Calculated properties

tetragonal MoO(PO₄) [P4/n, #85] by r2SCAN+U+rVV10 and HSE06 -> static k value 8
HfGa2 [I41/amd] by r2SCAN -> vibrational contribution to the free energy at 50 K 26 meV per atom, vibrational contribution to the free energy at 100 K 22 meV per atom, vibrational contribution to the free energy at 200 K 1 meV per atom, vibrational contribution to the free energy at 298 K -31 meV per atom, vibrational contribution to the free energy at 600 K -174 meV per atom, vibrational contribution to the free energy at 1000 K -423 meV per atom
K3Zn2F7 [I4/mmm] by r2SCAN -> maximum phonon wavenumber 524 cm^-1, highest long-wavelength LO phonon frequency ωLO 484 cm^-1, phonon band centre 208 cm^-1, Debye temperature from the mean phonon frequency 399 K, largest phonon band gap 0 cm^-1, zero-point energy correction 38.7 meV per atom
Ag2HgGeTe2S2 [Fmm2], electrons by HSE06 + spin-orbit coupling -> thermopower at room temperature for a doping level of 1e+18 cm⁻³ -231 μV/K, thermopower at room temperature for a doping level of 1e+19 cm⁻³ -79 μV/K, thermopower at room temperature for a doping level of 1e+20 cm⁻³ -43 μV/K
tetragonal AgZn₂GaS₄ [I-42m, #121] by r2SCAN -> Ag root mean square displacement (1D RMSD) at 0 K 0.051 Å, Zn root mean square displacement (1D RMSD) at 0 K 0.049 Å, Ga root mean square displacement (1D RMSD) at 0 K 0.043 Å, S root mean square displacement (1D RMSD) at 0 K 0.050 Å
β-RuP4 [P-1], electrons by HSE06 + spin-orbit coupling -> thermopower at 600 K for a doping level of 1e+18 cm⁻³ -652 μV/K, thermopower at 600 K for a doping level of 1e+19 cm⁻³ -455 μV/K, thermopower at 600 K for a doping level of 1e+20 cm⁻³ -272 μV/K, thermopower at 600 K for a doping level of 1e+21 cm⁻³ -122 μV/K
Ba2GaSnAs [P21/m] by HSE06 + spin-orbit coupling -> intrinsic conductivity per unit relaxation time (σ/τ) along the best-conducting principal axis at room temperature 0.096 ×10¹⁸ per Ω m s, intrinsic conductivity per unit relaxation time (σ/τ) along the best-conducting principal axis at T = 600 K 2.0 ×10¹⁸ per Ω m s, intrinsic conductivity per unit relaxation time (σ/τ) along the best-conducting principal axis at T = 900 K 6.7 ×10¹⁸ per Ω m s, undoped conductivity-to-relaxation-time ratio in the second most conductive principal direction at room temperature 0.028 ×10¹⁸ per Ω m s, undoped conductivity-to-relaxation-time ratio in the second most conductive principal direction at 600 K 0.54 ×10¹⁸ per Ω m s, undoped conductivity-to-relaxation-time ratio in the second most conductive principal direction at 900 K 1.7 ×10¹⁸ per Ω m s
orthorhombic ordered AgSn₀.₅Ge₀.₅S₂ [Pmn2₁, #31] by r2SCAN -> static k value 15